Computed values

gas-phase abstraction Nb((CH3)3CN)(N(CH3)2)3 + CH3 → Nb((CH3)3CN)(CH3NCH2)(N(CH3)2)2 + CH4 / transition-state theory with Eckart tunneling on ωB97M-V//ωB97X-D3(BJ) (remark: not checked against measurements) / log10 of the reaction probability per collision (100 °C, high-pressure limit): -7.9 / log10 of the reaction probability per collision (200 °C, high-pressure limit): -7.1 / log10 of the reaction probability per collision (300 °C, high-pressure limit): -6.6 / log10 of the reaction probability per collision (400 °C, high-pressure limit): -6.2
Rh(CH2CHCH2)(CO) + N2H4 → Rh(CH2CHCH2)(NH2)2(CO) (gas phase, oxidative addition) / transition-state theory with Eckart tunneling on ωB97M-V//ωB97X-D3(BJ) (remark: this method missed its lab check on rates; spin-contaminated; may be far slower at low pressure) / log10 of the reaction probability per collision (100 °C, high-pressure limit): -16.1 / log10 of the reaction probability per collision (200 °C, high-pressure limit): -13.9 / log10 of the reaction probability per collision (300 °C, high-pressure limit): -12.4 / log10 of the reaction probability per collision (400 °C, high-pressure limit): -11.2
gas-phase silylation Sc(acac)3 + SiH4 → Sc(SiH3)(acac)2 + Hacac, Hacac: acetylacetone (enol), acac: acetylacetonate / transition-state theory with Eckart tunneling on ωB97M-V//ωB97X-D3(BJ) (remark: not checked against measurements) / log10 of the reaction probability per collision (100 °C, high-pressure limit): -34.1 / log10 of the reaction probability per collision (200 °C, high-pressure limit): -27.9 / log10 of the reaction probability per collision (300 °C, high-pressure limit): -23.8 / log10 of the reaction probability per collision (400 °C, high-pressure limit): -20.9
gas-phase reaction SiBr2F2 + HF → SiBrF3 + HBr / transition-state theory with Eckart tunneling on ωB97M-V//ωB97X-D3(BJ) (remark: this method missed its lab check on rates) / log10 of the reaction probability per collision (100 °C, high-pressure limit): -18.4 / log10 of the reaction probability per collision (200 °C, high-pressure limit): -15.4 / log10 of the reaction probability per collision (300 °C, high-pressure limit): -13.4 / log10 of the reaction probability per collision (400 °C, high-pressure limit): -11.9
gas-phase reaction Mo(N(CH3)2)4 + cyclo[OSiH2OSiH2] → Mo(OSiH2OSiH2N(CH3)2)(N(CH3)2)3, second reactant: a molecular model of a siloxane ring of two Si; surface modeled: silica / transition-state theory with Eckart tunneling on ωB97M-V//ωB97X-D3(BJ) (remark: not checked against measurements; part of the path wasn't followed, so the barrier may be higher; overstated, as the saddle lies below the reactants) / log10 of the reaction probability per collision (100 °C, high-pressure limit): 0.0 / log10 of the reaction probability per collision (200 °C, high-pressure limit): -0.1 / log10 of the reaction probability per collision (300 °C, high-pressure limit): -0.6 / log10 of the reaction probability per collision (400 °C, high-pressure limit): -1.3
vapor-phase protolysis NiCl2 + HN(CH3)2 -> Ni(N(CH3)2)Cl + HCl / transition-state theory with Eckart tunneling on ωB97M-V//ωB97X-D3(BJ) (remark: this method missed its lab check on rates; the pair may be trapped as a complex) / log10 of the reaction probability per collision (100 °C, high-pressure limit): -11.5 / log10 of the reaction probability per collision (200 °C, high-pressure limit): -9.9 / log10 of the reaction probability per collision (300 °C, high-pressure limit): -8.8 / log10 of the reaction probability per collision (400 °C, high-pressure limit): -8.0
MoOF4 + Al(C2H5)3 → MoO(C2H5)F3 + Al(C2H5)2F (gas-phase ligand exchange) / transition-state theory with Eckart tunneling on ωB97M-V//ωB97X-D3(BJ) (remark: not checked against measurements; overstated, as the saddle lies below the reactants) / log10 of the reaction probability per collision (100 °C, high-pressure limit): 0.0 / log10 of the reaction probability per collision (200 °C, high-pressure limit): -0.1 / log10 of the reaction probability per collision (300 °C, high-pressure limit): -0.7 / log10 of the reaction probability per collision (400 °C, high-pressure limit): -1.3
gas-phase reaction Ti(CH3O)3F + CH3OH → Ti(CH3O)4 + HF / transition-state theory with Eckart tunneling on ωB97M-V//ωB97X-D3(BJ) (remark: this method missed its lab check on rates) / log10 of the reaction probability per collision (100 °C, high-pressure limit): -8.5 / log10 of the reaction probability per collision (200 °C, high-pressure limit): -7.8 / log10 of the reaction probability per collision (300 °C, high-pressure limit): -7.4 / log10 of the reaction probability per collision (400 °C, high-pressure limit): -7.1
gas-phase reaction SnCl4 + CH3SH → Sn(CH3S)Cl3 + HCl / transition-state theory with Eckart tunneling on ωB97M-V//ωB97X-D3(BJ) (remark: this method missed its lab check on rates) / log10 of the reaction probability per collision (100 °C, high-pressure limit): -12.5 / log10 of the reaction probability per collision (200 °C, high-pressure limit): -10.9 / log10 of the reaction probability per collision (300 °C, high-pressure limit): -9.8 / log10 of the reaction probability per collision (400 °C, high-pressure limit): -9.0
the gas-phase protolysis Mo(CH2CHCH2)Cp(CO)2 + (CH3)3CNH2 → Mo((CH3)3CNH)Cp(CO)2 + CH3CHCH2 / transition-state theory with Eckart tunneling on ωB97M-V//ωB97X-D3(BJ) (remark: this method missed its lab check on rates) / log10 of the reaction probability per collision (100 °C, high-pressure limit): -24.5 / log10 of the reaction probability per collision (200 °C, high-pressure limit): -20.7 / log10 of the reaction probability per collision (300 °C, high-pressure limit): -18.2 / log10 of the reaction probability per collision (400 °C, high-pressure limit): -16.4
gas-phase ligand exchange Pt(CH3)2(cod) + SiH2Cl2 → PtH(CH3)(cod) + SiHCl2CH3, cod: 1,5-cyclooctadiene / transition-state theory with Eckart tunneling on ωB97M-V//ωB97X-D3(BJ) (remark: not checked against measurements; part of the path wasn't followed, so the barrier may be higher) / log10 of the reaction probability per collision (100 °C, high-pressure limit): -13.3 / log10 of the reaction probability per collision (200 °C, high-pressure limit): -11.9 / log10 of the reaction probability per collision (300 °C, high-pressure limit): -11.0 / log10 of the reaction probability per collision (400 °C, high-pressure limit): -10.4
the gas-phase abstraction Al(N(CH3)2)3 + CH3 → Al(CH3NCH2)(N(CH3)2)2 + CH4 / transition-state theory with Eckart tunneling on ωB97M-V//ωB97X-D3(BJ) / log10 of the reaction probability per collision (100 °C, high-pressure limit): -7.9 / log10 of the reaction probability per collision (200 °C, high-pressure limit): -7.1 / log10 of the reaction probability per collision (300 °C, high-pressure limit): -6.5 / log10 of the reaction probability per collision (400 °C, high-pressure limit): -6.1
gas-phase oxidative addition Ir(hfac)(CO)2 + N2H4 → Ir(hfac)(NH2)2(CO)2, hfac: hexafluoroacetylacetonate / transition-state theory with Eckart tunneling on ωB97M-V//ωB97X-D3(BJ) (remark: this method missed its lab check on rates; spin-contaminated; may be far slower at low pressure) / log10 of the reaction probability per collision (100 °C, high-pressure limit): -30.7 / log10 of the reaction probability per collision (200 °C, high-pressure limit): -25.3 / log10 of the reaction probability per collision (300 °C, high-pressure limit): -21.8 / log10 of the reaction probability per collision (400 °C, high-pressure limit): -19.3
the gas-phase protolysis MoCl3I2 + HI → MoCl2I3 + HCl / transition-state theory with Eckart tunneling on ωB97M-V//ωB97X-D3(BJ) (remark: this method missed its lab check on rates) / log10 of the reaction probability per collision (100 °C, high-pressure limit): -9.8 / log10 of the reaction probability per collision (200 °C, high-pressure limit): -8.6 / log10 of the reaction probability per collision (300 °C, high-pressure limit): -7.9 / log10 of the reaction probability per collision (400 °C, high-pressure limit): -7.4
gas-phase abstraction Nb((CH3)3CN)(N(CH3)2)3 + OH → Nb(CH3C(CH2)(CH3)N)(N(CH3)2)3 + H2O / transition-state theory with Eckart tunneling on ωB97M-V//ωB97X-D3(BJ) (remark: not checked against measurements; overstated, as the saddle lies below the reactants; the pair may be trapped as a complex) / log10 of the reaction probability per collision (100 °C, high-pressure limit): -3.1 / log10 of the reaction probability per collision (200 °C, high-pressure limit): -3.3 / log10 of the reaction probability per collision (300 °C, high-pressure limit): -3.4 / log10 of the reaction probability per collision (400 °C, high-pressure limit): -3.5
gas-phase reaction BBr2OH + H2O → BBr(OH)2 + HBr / transition-state theory with Eckart tunneling on ωB97M-V//ωB97X-D3(BJ) (remark: this method missed its lab check on rates) / log10 of the reaction probability per collision (100 °C, high-pressure limit): -8.7 / log10 of the reaction probability per collision (200 °C, high-pressure limit): -7.8 / log10 of the reaction probability per collision (300 °C, high-pressure limit): -7.2 / log10 of the reaction probability per collision (400 °C, high-pressure limit): -6.8
SiBr4 + GeH3 → SiBr3 + GeH3Br (abstraction, gas phase) / transition-state theory with Eckart tunneling on ωB97M-V//ωB97X-D3(BJ) / log10 of the reaction probability per collision (100 °C, high-pressure limit): -10.6 / log10 of the reaction probability per collision (200 °C, high-pressure limit): -9.2 / log10 of the reaction probability per collision (300 °C, high-pressure limit): -8.2 / log10 of the reaction probability per collision (400 °C, high-pressure limit): -7.6
gas-phase ligand exchange Sc(Me-amd)Cp2 + SiH3N(CH3)2 → Sc(N(CH3)2)Cp2 + SiH3N(C(CH3)(NCH3))(CH3), Me-amd: N,N'-dimethylacetamidinate / transition-state theory with Eckart tunneling on ωB97M-V//ωB97X-D3(BJ) (remark: not checked against measurements) / log10 of the reaction probability per collision (100 °C, high-pressure limit): -17.8 / log10 of the reaction probability per collision (200 °C, high-pressure limit): -15.7 / log10 of the reaction probability per collision (300 °C, high-pressure limit): -14.4 / log10 of the reaction probability per collision (400 °C, high-pressure limit): -13.4
gas-phase protolysis Nb((CH3)3CN)(N(CH3)2)3 + (CH3)3CNH2 → Nb((CH3)3CNH)((CH3)3CN)(N(CH3)2)2 + HN(CH3)2 / transition-state theory with Eckart tunneling on ωB97M-V//ωB97X-D3(BJ) (remark: this method missed its lab check on rates) / log10 of the reaction probability per collision (100 °C, high-pressure limit): -9.1 / log10 of the reaction probability per collision (200 °C, high-pressure limit): -8.7 / log10 of the reaction probability per collision (300 °C, high-pressure limit): -8.4 / log10 of the reaction probability per collision (400 °C, high-pressure limit): -8.2
gas-phase reaction SiCl(CH3)3 + CH3CH2OH → Si(CH3)3(OCH2CH3) + HCl / transition-state theory with Eckart tunneling on ωB97M-V//ωB97X-D3(BJ) (remark: this method missed its lab check on rates) / log10 of the reaction probability per collision (100 °C, high-pressure limit): -18.5 / log10 of the reaction probability per collision (200 °C, high-pressure limit): -15.9 / log10 of the reaction probability per collision (300 °C, high-pressure limit): -14.2 / log10 of the reaction probability per collision (400 °C, high-pressure limit): -13.0
the gas-phase protolysis GaF2I + HI → GaFI2 + HF / transition-state theory with Eckart tunneling on ωB97M-V//ωB97X-D3(BJ) (remark: this method missed its lab check on rates; overstated, as the saddle lies below the reactants) / log10 of the reaction probability per collision (100 °C, high-pressure limit): -2.1 / log10 of the reaction probability per collision (200 °C, high-pressure limit): -2.4 / log10 of the reaction probability per collision (300 °C, high-pressure limit): -2.6 / log10 of the reaction probability per collision (400 °C, high-pressure limit): -2.8
the gas-phase ligand exchange Al(CH3)2Cl + SiF4 → Al(CH3)ClF + SiF3CH3 / transition-state theory with Eckart tunneling on ωB97M-V//ωB97X-D3(BJ) (remark: not checked against measurements) / log10 of the reaction probability per collision (100 °C, high-pressure limit): -11.3 / log10 of the reaction probability per collision (200 °C, high-pressure limit): -10.1 / log10 of the reaction probability per collision (300 °C, high-pressure limit): -9.3 / log10 of the reaction probability per collision (400 °C, high-pressure limit): -8.7
gas-phase oxidative addition of HCl to the iridium complex Ir(hfac)(CO)2, yielding IrH(hfac)Cl(CO)2, hfac: hexafluoroacetylacetonate / transition-state theory with Eckart tunneling on ωB97M-V//ωB97X-D3(BJ) (remark: this method missed its lab check on rates; may be far slower at low pressure) / log10 of the reaction probability per collision (100 °C, high-pressure limit): -15.2 / log10 of the reaction probability per collision (200 °C, high-pressure limit): -12.9 / log10 of the reaction probability per collision (300 °C, high-pressure limit): -11.3 / log10 of the reaction probability per collision (400 °C, high-pressure limit): -10.2
the gas-phase protolysis MoHCp(CO)3 + N2H4 → MoH(NH2NH)(CO)3 + CpH / transition-state theory with Eckart tunneling on ωB97M-V//ωB97X-D3(BJ) (remark: this method missed its lab check on rates) / log10 of the reaction probability per collision (100 °C, high-pressure limit): -26.2 / log10 of the reaction probability per collision (200 °C, high-pressure limit): -21.9 / log10 of the reaction probability per collision (300 °C, high-pressure limit): -19.0 / log10 of the reaction probability per collision (400 °C, high-pressure limit): -17.0